{"formula": "Mg2V3O8", "sg": "#186", "xc": "vdW-DF-cx", "remark": "doubtful: it includes the strain energy of another functional's geometry", "ΔH_f [eV per atom]": -2.65}
{"formula": "Mg2LaZn4", "sg": "#139", "xc": "r²SCAN+rVV10+SOC", "ΔH_f [eV per atom]": -0.24}
{"formula": "CdMg3O4", "sg": "P-4m2", "xc": "MACE-MPA-0 (machine-learned potential)", "ΔH_f [eV per atom]": -2.33}
{"formula": "Ba3Sn2S7", "sg": "#139", "xc": "DFT (PBEsol)", "ΔH_f [eV per atom]": -1.28}
{"formula": "Sn6As5P", "sg": "#8", "xc": "SCAN+rVV10", "ΔH_f [eV per atom]": -0.01}
{"formula": "Pd3PtAu2In6", "sg": "Immm", "xc": "DFT (PBEsol)", "ΔH_f [eV per atom]": -0.37}
{"formula": "Heusler TiPd2Sn", "sg": "#225", "xc": "DFT (PBEsol)", "ΔH_f [eV per atom]": -0.64}
{"formula": "Au2ZnSnSeTe3", "sg": "Cm", "xc": "PET-OMAD-S (machine-learned potential)", "ΔH_f [eV per atom]": -0.11}
{"formula": "RbIn2ClBr2", "sg": "I4/mmm", "xc": "r2SCAN meta-GGA", "ΔH_f [eV per atom]": -1.27}
{"formula": "Ge4SeTe3", "sg": "Cmmm", "xc": "r2SCAN meta-GGA", "ΔH_f [eV per atom]": -0.02}
{"formula": "Cs2ZnCl4F", "sg": "#123", "xc": "r2SCAN meta-GGA", "ΔH_f [eV per atom]": -1.76}
{"formula": "SnTaS3Se", "sg": "#156", "xc": "DFT-LDA", "ΔH_f [eV per atom]": -0.73}
{"formula": "Nb2Rh4ZnHg", "sg": "#65", "xc": "r²SCAN+SOC", "remark": "doubtful: it includes the strain energy of another functional's geometry", "ΔH_f [eV per atom]": -0.46}
{"formula": "Mg3CuS3Se", "sg": "#8", "xc": "DFT (PBEsol)", "ΔH_f [eV per atom]": -0.99}
{"formula": "Ba3ZrSnPbO9", "sg": "#156", "xc": "DFT-LDA", "remark": "doubtful: it includes the strain energy of another functional's geometry", "ΔH_f [eV per atom]": -2.84}
{"formula": "Cs2KRhCl6", "sg": "Fm-3m", "xc": "DFT (PBEsol)", "ΔH_f [eV per atom]": -1.53}
{"formula": "In3GaAs4", "sg": "#160", "xc": "r2SCAN meta-GGA", "ΔH_f [eV per atom]": -0.39}
{"formula": "Nb3Rh", "sg": "#225", "xc": "HSE06 hybrid DFT", "remark": "doubtful: it includes the strain energy of another functional's geometry", "ΔH_f [eV per atom]": -0.30}
{"formula": "ZrTi2S2Se4", "sg": "#5", "xc": "HSE06 hybrid DFT", "remark": "doubtful: it includes the strain energy of another functional's geometry", "ΔH_f [eV per atom]": -1.41}
{"formula": "AuInSSe", "sg": "#24", "xc": "DFT (PBEsol)", "ΔH_f [eV per atom]": -0.27}
{"formula": "Ba2AuAl2", "sg": "#166", "xc": "DFT (PBEsol)", "ΔH_f [eV per atom]": -0.40}
{"formula": "CaSnTi2O6", "sg": "Amm2", "xc": "r2SCAN meta-GGA", "ΔH_f [eV per atom]": -3.00}
{"formula": "V2Ag3Au5", "sg": "Amm2", "xc": "BEEF-vdW", "ΔH_f [eV per atom]": 0.10}
{"formula": "RbCrS2", "sg": "#160", "xc": "r2SCAN meta-GGA", "ΔH_f [eV per atom]": -1.23}
{"formula": "Ba2AgAs", "sg": "#225", "xc": "RPA@r²SCAN", "ΔH_f [eV per atom]": -0.84}
{"formula": "Ga4P3Sb", "sg": "#121", "xc": "BEEF-vdW", "ΔH_f [eV per atom]": -0.32}
{"formula": "Ba2Sr2Ti2Se5S3", "sg": "#1", "xc": "MACE-MPA-0 (machine-learned potential)", "ΔH_f [eV per atom]": -1.73}
{"formula": "RbCa2O6At", "sg": "#148", "xc": "r²SCAN+D3(BJ)-ATM", "ΔH_f [eV per atom]": -1.82}
{"formula": "AgRh2Si", "sg": "P4/mmm", "xc": "DFT (PBEsol)", "ΔH_f [eV per atom]": -0.49}
{"formula": "In3GaTeSeS2", "sg": "#6", "xc": "r2SCAN meta-GGA", "ΔH_f [eV per atom]": -0.58}
{"formula": "Tl2CaF4", "sg": "#139", "xc": "DFT (PBEsol)", "ΔH_f [eV per atom]": -2.59}
{"formula": "ZnIn2O2Se2", "sg": "#5", "xc": "HSE06 hybrid DFT", "ΔH_f [eV per atom]": -0.97}